First-principles data

NdMg5Ni (Cmcm) by r²SCAN -> Im ε_inter at ħω = 0.5 eV 96, Im ε_inter at ħω = 0.75 eV 74, Im ε_inter at ħω = 1 eV 50, Im ε_inter at ħω = 1.25 eV 42, Im ε_inter at ħω = 1.5 eV 32, Im ε_inter at ħω = 2 eV 21
CaPdGa₆ (P4/mmm, tetragonal) by r²SCAN -> K0 75 GPa
CuAgGa2Po2Se2 (C2) by r2SCAN+rVV10 -> 3d-projected local density of states at the Fermi level per eV per copper atom 0.003, 4d-projected local density of states at the Fermi level per eV per silver atom 0.001, 4s-projected local density of states at the Fermi level per eV per gallium atom 0.00, 4p-projected local density of states at the Fermi level per eV per gallium atom 0.00, 6p-projected local density of states at the Fermi level per eV per polonium atom 0.004, 4p-projected local density of states at the Fermi level per eV per selenium atom 0.002
ZnVCl₄ (P2/m, monoclinic) by r2SCAN+U+rVV10 -> m*e (∥ layers) 0.49 m_e, electron density-of-states effective mass 0.60 m_e, effective density of states in the conduction band at 300 K 1.2e+19 cm⁻³, ΔE to next CB (same spin) 0.43 eV, mh* 9.7 m_e, effective mass of holes within the layers 7.0 m_e
MgSnTeO₆ (P321, trigonal) by r²SCAN -> average atomic basin volume of magnesium from Bader analysis 4.9 Å^3, average atomic basin volume of tin from Bader analysis 9.9 Å^3, average atomic basin volume of tellurium from Bader analysis 8.3 Å^3, average atomic basin volume of oxygen from Bader analysis 13.4 Å^3
Ba₂SrBi₂ (P-3m1, trigonal) by r2SCAN+rVV10 -> conduction-band effective mass parallel to the ab plane 0.38 m_e, electron effective mass along the c axis 0.36 m_e
EuPtIn (Pnma) by r²SCAN -> elastic tensor component C44 42.6 GPa, elastic tensor component C55 26.5 GPa, elastic tensor component C66 26.8 GPa
K₂PbNp₃S₈ (R3m, rhombohedral) by r2SCAN+rVV10 -> valence-band separation Ev1 − Ev2 within the VBM spin channel 0.01 eV
LaAuTe₂ (Pm, monoclinic) by r2SCAN+rVV10 shifted to the HSE06 gap -> computed energy difference ΔE (absorption onset minus band gap) 0.41 eV, direct absorption onset at α = 10 μm⁻¹ 1.80 eV, absorption coefficient at 589 nm from direct transitions 24 per μm, theoretical maximum power conversion efficiency of a 0.5 μm thick solar cell from direct absorption 11.0 %
Sc₂RhCu (Pmma, orthorhombic) by r²SCAN -> K0 118 GPa
Fe₂Ni₈Pd (C2/m, monoclinic) by r²SCAN -> elastic tensor component C11 332 GPa, elastic tensor component C12 176 GPa, elastic tensor component C13 115 GPa, elastic tensor component C22 266 GPa, elastic tensor component C23 169 GPa, elastic tensor component C33 330 GPa
Hf₂Rh₂In (P4/mbm, tetragonal) by r²SCAN -> In 5p electron count per atom (filled states) 2.3, centroid of the occupied In 5p PDOS (EF = 0) -3.02 eV